Simulation summary

When the gas-phase ion-pair formation e⁻ + V(NEtMe)3 → V(NEtMe)2⁻ + NEtMe⁺ (rearranged) + e⁻ is calculated with ωB97M-V//ωB97X-D3(BJ) (remark: not checked against measurements), the thermochemical threshold at 0 K is 7.96 eV.

When the gas-phase EI fragmentation pathway CH2FCHF2 + e⁻ → CH2FCHF + F⁺ + 2e⁻ (parent molecule: 1,1,2-trifluoroethane) is calculated with ωB97M-V//ωB97X-D3(BJ), the thermochemical threshold at 0 K is 22.49 eV.

When the gas-phase ion-pair formation e⁻ + Se(vinyl) → Se⁻ + C2H3⁺ + e⁻ is calculated with CCSD(T)//ωB97X-D3(BJ) (remark: not checked against measurements), the thermochemical threshold at 0 K is 9.79 eV.

We ran B2GP-PLYP-D3(BJ)//ωB97X-D3(BJ) on the gas-phase EI fragmentation pathway C3F6 + e⁻ → CF2CFCF2 + F⁺ + 2e⁻ (parent molecule: hexafluoropropene) (remark: this method's mean absolute error is over its lab check's limit) and found that its thermochemical threshold at 0 K is 22.37 eV.

We ran B2GP-PLYP-D3(BJ)//ωB97X-D3(BJ) on the gas-phase dissociative electron attachment e⁻ + MoMeF5 → MoF5 + CH3⁻ (remark: not checked against measurements) and found that its thermochemical threshold at 0 K is 1.11 eV.

We ran CCSD(T)//ωB97X-D3(BJ) on the gas-phase dissociative electron attachment e⁻ + nBuNH2 → CH3CH2CH2CH2NH + H⁻ (parent molecule: butylamine) (remark: not checked against measurements) and found that its thermochemical threshold at 0 K is 3.49 eV.

When the EI fragmentation of gaseous Fe(NO) to Fe⁺ (Fe(NO) + e⁻ → Fe⁺ + NO + 2e⁻) is calculated with ωB97M-V//ωB97X-D3(BJ) (remark: not checked against measurements; a ground state's spin is unsure; spin-contaminated), the thermochemical threshold at 0 K is 8.86 eV.

When the gas-phase dissociative electron attachment e⁻ + Al(iPr)Cl → AlCl⁻ + iPr is calculated with r²SCAN-D4//ωB97X-D3(BJ) (remark: not checked against measurements), the thermochemical threshold at 0 K is 0.81 eV.

We ran PBE0-D3(BJ)//ωB97X-D3(BJ) on the gas-phase dissociative ionization e⁻ + tBuNH2 → NHtBu + H⁺ + 2 e⁻ (parent molecule: tert-butylamine) and found that its thermochemical threshold at 0 K is 17.74 eV.

We ran B2GP-PLYP-D3(BJ)//ωB97X-D3(BJ) on the gas-phase dissociative ionization e⁻ + ZrF4(PMe3) → ZrF3(PMe3)⁺ + F + 2 e⁻ (remark: not checked against measurements) and found that its thermochemical threshold at 0 K is 12.14 eV.

We ran CCSD(T)//ωB97X-D3(BJ) on the gas-phase dissociative electron attachment e⁻ + NbO(NH2)2 → NbO(NH2) + NH2⁻ (remark: not checked against measurements; some of this molecule's thresholds have a large triples correction) and found that its thermochemical threshold at 0 K is 3.89 eV.

When the gas-phase dissociative electron attachment e⁻ + ZrCpMe2 → ZrCpMe⁻ + CH3 is calculated with r²SCAN-D4//ωB97X-D3(BJ) (remark: not checked against measurements; a ground state's spin is unsure), the thermochemical threshold at 0 K is 2.18 eV.

When the gas-phase dissociative ionization e⁻ + TiCpBr2 → TiBr2⁺ + Cp + 2 e⁻ is calculated with r²SCAN-D4//ωB97X-D3(BJ) (remark: not checked against measurements), the thermochemical threshold at 0 K is 11.83 eV.

When the gas-phase ion-pair formation e⁻ + TaH3 → TaH2⁺ + H⁻ + e⁻ is calculated with ωB97M-V//ωB97X-D3(BJ) (remark: not checked against measurements), the thermochemical threshold at 0 K is 9.79 eV.

We ran B2GP-PLYP-D3(BJ)//ωB97X-D3(BJ) on the gas-phase dissociative ionization e⁻ + WF2(NH2) → WF2⁺ + NH2 + 2 e⁻ (remark: not checked against measurements; a ground state's spin is unsure) and found that its thermochemical threshold at 0 K is 12.42 eV.

When the gas-phase dissociative ionization e⁻ + Zr(allyl)Cl3 → Zr(allyl)Cl2 + Cl⁺ + 2 e⁻ is calculated with B2GP-PLYP-D3(BJ)//ωB97X-D3(BJ) (remark: not checked against measurements), the thermochemical threshold at 0 K is 17.37 eV.

We ran PBE0-D3(BJ)//ωB97X-D3(BJ) on the gas-phase dissociative ionization e⁻ + Ni(PF3) → Ni⁺ + PF3 + 2 e⁻ (remark: not checked against measurements) and found that its thermochemical threshold at 0 K is 8.92 eV.

We ran ωB97M-V//ωB97X-D3(BJ) on the gas-phase dissociative ionization e⁻ + TaCl4(NMe2) → TaCl3(NMe2)⁺ + Cl + 2 e⁻ (remark: not checked against measurements) and found that its thermochemical threshold at 0 K is 10.22 eV.

We ran B2GP-PLYP-D3(BJ)//ωB97X-D3(BJ) on the gas-phase dissociative electron attachment e⁻ + H2O2 → HO2 + H⁻ (parent molecule: hydrogen peroxide) (remark: not checked against measurements) and found that its thermochemical threshold at 0 K is 3.04 eV.

We ran ωB97M-V//ωB97X-D3(BJ) on F⁻ production by DEA to gas-phase RuF3Cl with RuF2Cl as the neutral fragment (remark: not checked against measurements; a ground state's spin is unsure) and found that its thermochemical threshold at 0 K is -0.36 eV.

We ran r²SCAN-D4//ωB97X-D3(BJ) on the gas-phase dissociative ionization e⁻ + NiCp(OH) → Ni(OH) + Cp⁺ + 2 e⁻ (remark: not checked against measurements) and found that its thermochemical threshold at 0 K is 11.87 eV.

We ran B2GP-PLYP-D3(BJ)//ωB97X-D3(BJ) on the gas-phase dissociative ionization e⁻ + SiEt(NMe2)2 → Si(NMe2)2 + C2H5⁺ + 2 e⁻ (remark: not checked against measurements) and found that its thermochemical threshold at 0 K is 9.64 eV.

When the gas-phase dissociative ionization e⁻ + Ta(NtBu)(NH2)3 → Ta(NH2)3 + NtBu⁺ (rearranged) + 2 e⁻ is calculated with B2GP-PLYP-D3(BJ)//ωB97X-D3(BJ) (remark: not checked against measurements), the thermochemical threshold at 0 K is 12.41 eV.

When the gas-phase ion-pair formation e⁻ + Si(NMe2)2(OH) → Si(NMe2)2⁺ + OH⁻ + e⁻ is calculated with r²SCAN-D4//ωB97X-D3(BJ) (remark: not checked against measurements), the thermochemical threshold at 0 K is 9.22 eV.

When BiF2⁻ formation by electron attachment to gas-phase BiF3 with loss of a neutral fluorine atom is calculated with ωB97M-V//ωB97X-D3(BJ) (remark: not checked against measurements; a ground state's spin is unsure), the thermochemical threshold at 0 K is 2.61 eV.

We ran CCSD(T)//ωB97X-D3(BJ) on the gas-phase ion-pair formation e⁻ + Ag(PMe3) → Ag⁻ + PMe3⁺ + e⁻ (remark: not checked against measurements) and found that its thermochemical threshold at 0 K is 7.09 eV.

When the gas-phase dissociative ionization e⁻ + GeCl4(NMe3) → GeCl4 + NMe3⁺ + 2 e⁻ is calculated with ωB97M-V//ωB97X-D3(BJ) (remark: not checked against measurements), the thermochemical threshold at 0 K is 7.97 eV.

We ran B2GP-PLYP-D3(BJ)//ωB97X-D3(BJ) on the gas-phase dissociative ionization e⁻ + SnCl4(NCMe) → SnCl4⁺ + MeCN + 2 e⁻ (NCMe: acetonitrile) (remark: not checked against measurements) and found that its thermochemical threshold at 0 K is 11.56 eV.

When the gas-phase dissociative electron attachment e⁻ + MoCl3(NEtMe) → MoCl2(NEtMe) + Cl⁻ is calculated with B2GP-PLYP-D3(BJ)//ωB97X-D3(BJ) (remark: not checked against measurements), the thermochemical threshold at 0 K is 0.03 eV.

We ran ωB97M-V//ωB97X-D3(BJ) on the gas-phase dissociative electron attachment e⁻ + Ta(GeH3)Cl4 → Ta(GeH3)Cl3⁻ + Cl (remark: not checked against measurements) and found that its thermochemical threshold at 0 K is 1.65 eV.

When Cl⁻ production by DEA to gas-phase WH2Cl with WH2 as the neutral fragment is calculated with B2GP-PLYP-D3(BJ)//ωB97X-D3(BJ) (remark: not checked against measurements), the thermochemical threshold at 0 K is 1.02 eV.

When the gas-phase dissociative electron attachment e⁻ + GaMe2(OtBu) → GaMe2 + OtBu⁻ is calculated with ωB97M-V//ωB97X-D3(BJ) (remark: not checked against measurements), the thermochemical threshold at 0 K is 2.33 eV.